Computed values

With r²SCAN, we obtain for Cu5Ge2S7 (Cc) a free-carrier plasma frequency of 1.49 eV, a square root of the mean-square Fermi velocity of 1.88 ×10⁵ m/s, a ρ0λ product of 46.5 ×10⁻¹⁶ Ω m², a lowest Drude plasma frequency of 1.37 eV, a maximum plasma frequency of 1.58 eV and a product of resistivity and electron mean free path along the most favourable axis of 42.9 ×10⁻¹⁶ Ω m².

Calculations on ScHf3C4 (P2/c) with r²SCAN yield a free-carrier plasma frequency of 4.90 eV, a square root of the mean-square Fermi velocity of 6.46 ×10⁵ m/s, a ρ0λ product of 13.7 ×10⁻¹⁶ Ω m², a lowest Drude plasma frequency of 4.84 eV, a maximum plasma frequency of 5.00 eV and a product of resistivity and electron mean free path along the most favourable axis of 13.4 ×10⁻¹⁶ Ω m².